Computed values

| Compound | Case | Functional | Remark | Result |
|---|---|---|---|---|
| interfacial P at coincident Mo(110)/TiN(001) | areal solute density 1/0.84 nm⁻², commensurate 12:10 surface cells, θ = 26.2°, ε(TiN) = -1.9%, -4.1% | RPBE | not checked against measurements; an idealized interface, with no sites tried inside the TiN | impurity segregation energy from substitutional solution in bulk molybdenum, energetically most favourable site (negative if bound) -2.79 eV |
| reaction PhEt* + O* → cyclo[C(CHCH3)CHCHCHCHCH]* + OH* on Mo(111) | PhEt: ethylbenzene | optB88-vdW//rev-vdW-DF2 | the same calculation in rev-vdW-DF2 missed its lab check | barrier height from the separately adsorbed reactants 0.74 eV |